Simulation summary

Formula	System	Method	ΔH$_{sol}$(Pt on Ru site) [eV]	Solution energy of Pt on the Ru site at saturation [eV]	ΔV per Pt-for-Ru substitution [Å3]	Pt_Ru–vacancy binding energy [eV]
orthorhombic ruthenium diboride	dilute-limit Pt incorporation	r²SCAN	1.06	1.49	2.7	0.91